Computed values

We ran transition-state theory on r²SCAN+rVV10 on the reaction [C2H3O2]* + Ru(PhEt)(Et-chd) → [C2H3O2]Ru(PhEt)* + Et-chd (Ru(PhEt)(Et-chd) = (1-ethyl-1,4-cyclohexadiene)(ethylbenzene)ruthenium) at a full inhibitor layer of acetic acid (bound by AcOH + OH* → C2H3O2* + H2O; 3.4 per nm²), less one molecule per cell, on a-SiO2 (4.1 OH/nm²) (1.45 nm² cell, gas at 10 Pa) (remark: not checked against measurements; crowded by its periodic images; from a constrained structure, not a true saddle; one patch of a glass that a learned potential made; the products lie above the transition state; the slab has a lower form; with estimated vibrations) and found that its log10 of the net rate per site in s⁻¹, ignoring competing reactions (150 °C) is -24.1, its log10 of the net rate per site in s⁻¹, ignoring competing reactions (250 °C) is -19.6 and its log10 of the net rate per site in s⁻¹, ignoring competing reactions (350 °C) is -16.8.